Calculations on the etch step Br2(g) → Br (on 1 Hf) + Br (on 2 Hf and 1 O) (Br2 breaking its Br-Br bond) on clean amorphous HfO<sub>2</sub> surface (periodic surface cell, 1.19 nm² in area) with rev-vdW-DF2//r²SCAN+rVV10 (remark: not checked against measurements; a lower path may exist; one patch of a glass that a learned potential made) yield an activation energy from the initial state of 0.25 eV, a transition state energy with respect to the separated reactants of -0.69 eV, an E<sub>b</sub>,rev of 0.14 eV and an effective activation energy E<sub>a</sub>,eff (largest uphill climb from any state to a later one) of 0.25 eV.
Calculations on Pca21-phase ZrO<sub>2</sub> doped with 6.25% Y and 6.25% Ga (cation-site basis) and containing 3.12% compensating O vacancies (O-site basis) (fully relaxed, single Zr<sub>28</sub>Y<sub>2</sub>Ga<sub>2</sub>O<sub>62</sub> SQS) with r²SCAN+rVV10 (remark: not checked against measurements) yield an a-axis lattice parameter of 5.253 Å, a cell parameter b of 5.082 Å and a lattice constant c of 5.094 Å.
Calculations on a Hf atom (in C6H16HfN2; bonded to 2 N, and to 3 O of the surface) of reacted Hf(NEtMe)4 (split into C6H16HfN2 (on O and Si) and 2 × C3H8N (on Si)) on dried non-crystalline SiO<sub>2</sub> with strained, surface-exposed Si and free OH at an areal density of 1.4 nm⁻² (coverage = 0.69/nm2) with HSE06 ΔSCF on r²SCAN+rVV10 geometries (remark: its lab check passed, but had no case like this; one small patch, and a learned potential made the glass; the surface is metastable, as it has a lower form; its calibration, in a metal, may not carry over; other products may be lower; less sure for a transition metal in a compound) yield a Hf 4f7/2 BE (vs. E<sub>vac</sub> of the adsorbate-free surface, one-point calibration to experiment) of 21.36 eV.
Calculations on the reaction H* + H* → H2(g) (recombinative desorption) at the two atoms of one dimer (Si-H and Si-H) on H-terminated Si<sub>0.5</sub>Ge<sub>0.5</sub>(001)-(2×1), pseudomorphically strained to Si (−2.0%) (slab model with a 2.36 nm² lateral cell) with r²SCAN+rVV10 (remark: not checked against measurements; one random arrangement of the alloy) yield an overall reaction energy, products separated of 2.17 eV, a reaction energy to the adsorbed products, before desorption of 2.12 eV and an energy required to desorb the gaseous product of 0.05 eV.
Calculations on Mo(CO)6 adsorbed on a full inhibitor layer of butylamine (bound by BuNH2 + OH* → C4H10N* + H2O; 3.6 per nm²), less one molecule per cell, on amorphous Al<sub>2</sub>O<sub>3</sub> film surface with an areal OH density of 7.2/nm² (in-plane cell area 1.11 nm², pressure of the gas 10 Pa) with transition-state theory on rev-vdW-DF2//r²SCAN+rVV10 (remark: not checked against measurements; one patch of a glass that a learned potential made; the slab has a lower form; with estimated vibrations) yield a log10(equilibrium coverage) of the molecularly adsorbed species at 250 °C, as a fraction of sites and with reactions neglected of -8.2.
Calculations on Cl on O's site in amorphous In-Ga-Zn oxide (In:Ga:Zn = 4:1:1) (at an O site originally bonded to Zn at 2.02 Å, In at 2.16 Å, In at 2.16 Å, In at 2.39 Å, Fermi level at the conduction band minimum, against ½Cl2 and ½O2) with DD-PBE0 (remark: a learned potential made the glass; not checked against measurements; one site in one model) yield an E<sub>f</sub> (q = +1) of 1.39 eV and an E<sub>f</sub> (q = -1) of 2.67 eV.
With scalar-relativistic ωB97M-V, we obtain for the carbon–nitrogen neutral-atom pair in isolation (most stable electronic state found, E = 0 for the dissociated atoms) (remark: not checked against measurements) a pair potential V(r) at r = 0.05 Å of 8781.4 eV, a pair potential V(r) at r = 0.07 Å of 5636.0 eV, a pair potential V(r) at r = 0.1 Å of 3402.1 eV, a pair potential V(r) at r = 0.125 Å of 2411.8 eV, a pair potential V(r) at r = 0.15 Å of 1778.9 eV and a pair potential V(r) at r = 0.2 Å of 1044.6 eV.
With PBE0-D3(BJ)//ωB97X-D3(BJ), we obtain for the gas-phase dissociation SbH2(tBu) → SbH(tBu) + H (remark: not checked against measurements) a 0 K bond dissociation energy of 2.72 eV.
Calculations on an O atom (neighbours In at 2.08 Å (which has 6 O), In at 2.15 Å (4 O), In at 2.15 Å (5 O), In at 2.57 Å (5 O); 3.49 Å from the defect) at an O vacancy (charge 0; the missing O was bonded to 4 In; nearest metals In at 1.9 Å, In at 2.2 Å, In at 2.6 Å, In at 2.7 Å and Zn at 3.2 Å) in amorphous In-Ga-Zn oxide (In:Ga:Zn = 2:1:1) with r2SCAN (remark: such values missed their lab check; a learned potential made the glass) yield a nuclear quadrupole coupling constant C_Q of ¹⁷O of -2.64 MHz and an electric field gradient asymmetry parameter of 0.35.
Calculations on the electron-induced dipolar dissociation of gaseous CBr<sub>2</sub>I<sub>2</sub> into Br⁻ and CBrI<sub>2</sub>⁺ with ωB97M-V//ωB97X-D3(BJ) (remark: not checked against measurements) yield a thermodynamic threshold (T = 0 K) of 6.54 eV.
With HSE06, we obtain for tetragonal Ir<sub>5</sub>TiMg<sub>2</sub>B<sub>2</sub> in #127 (at the r2SCAN equilibrium geometry) a specific Sharvin conductance, (001) plane of 0.428 ×10¹⁵ S/m², a specific Sharvin conductance, (100) plane of 0.271 ×10¹⁵ S/m², a specific Sharvin conductance, (110) plane of 0.255 ×10¹⁵ S/m², a specific Sharvin conductance, (101) plane of 0.418 ×10¹⁵ S/m² and a specific Sharvin conductance, (111) plane of 0.412 ×10¹⁵ S/m².
Calculations on an ordered monolayer of the phosphonic acid C6H7O3P (R-PO(OH)2 → RPO3H* + ½ H2, R = phenyl) on unmodified molybdenum (110) (3.58 molecules/nm², 1 per cell) with rev-vdW-DF2 (remark: not checked against measurements) yield a reaction energy per molecule relative to the uncoated surface and gas-phase molecules (negative = favorable) of -3.02 eV, a reaction energy per unit area relative to the uncoated surface and gas-phase molecules (negative = favorable) of -10.8 eV/nm² and a work function of the bare surface of 4.83 eV.
With transition-state theory on rev-vdW-DF2//r²SCAN+rVV10, we obtain for the reaction Si-H* + GaMe3 → Si-GaMe2* + CH4 (ligand exchange on a hydrogen-ended surface) on Si(111) with a monolayer of hydrogen (one H bound to each top Si) (simulation box cross-sectional area: 1.15 nm2) (remark: not checked against measurements) a log10 of the first-order rate constant in s⁻¹ for barrier crossing from the adsorbed state at 300 °C of 2.1 and a log10 of the first-order rate constant in s⁻¹ for barrier crossing from the adsorbed state at 400 °C of 3.5.
With PBE0-D3(BJ)/SMD//B3LYP-D4, we obtain for the aqueous cleavage of the Si-N bond of Si(OH)3-NHCH3 (a cluster model of SiCN) by H3PO4 (3 further explicit waters, etchant at 1 mol/L, associative path) (remark: this method missed its lab check; the change with temperature is unreliable; ωB97M-V's Si-N barriers are far below those from measured etch rates) a common logarithm of the transition-state theory (TST) rate per bond per second in 1 molar etchant at 80 °C of 8.7 and a common logarithm of the transition-state theory (TST) rate per bond per second in 1 molar etchant at 160 °C of 9.6.
With r²SCAN+rVV10, we obtain for dichlorobis(cyclopentadienyl)hafnium adsorbed on a full inhibitor layer of acetylacetone (enol) (bound by Hacac → C5H7O2* + ½ H2; 2.7 per nm²), less one molecule per cell, on bare W(110) slab (1.48 nm² of surface per supercell) (remark: not checked against measurements) an E<sub>ads</sub> of the molecule (negative = bound) of -2.06 eV.
With r²SCAN + T-matrix and Boltzmann transport, we obtain for Sn at the Si position (Sn<sub>Si</sub>) in β-Si<sub>3</sub>N<sub>4</sub> in #176 (neutral defect, directionally averaged) (remark: this method missed its lab check; may not be converged in the phonon mesh; rough, as it's largely extrapolated to long waves; this method makes the pure crystal's conductivity far too high) a 300 K lattice thermal conductivity at a defect density of 1E21 cm-3 of 23.6 W/m·K.